[PBEsol] rhombohedral CoPd (space group No. 166), (0001) biaxial strain, ε_∥ = -2.25%, ε_⊥ = 0 (remark: not the ground state): nearest-neighbor distance averaged over all atoms = 2.580 Å, shortest Co–neighbor distance in the first coordination shell = 2.580 Å, largest Co–ligand distance in the first coordination shell = 2.585 Å
[PET-MAD-S 1.6 (machine-learned potential)] cubic MoHfBaO6 (space group No. 216): cell volume per atom = 14.3 Å^3/atom